Calculated properties

Crystal	Symmetry	System	Functional	Remark	Result
TiTaCo2Si2	Amm2	-1.2% biaxial strain in the (010) plane	PET-OMat-S (machine-learned potential)	without LO-TO splitting	ω<sub>max</sub>(Γ) 410 cm^-1
hexagonal CsBeAs (cesium beryllium arsenide)	P-6m2, #187	-	LDA	-	calculated VBM–CBM gap 0.60 eV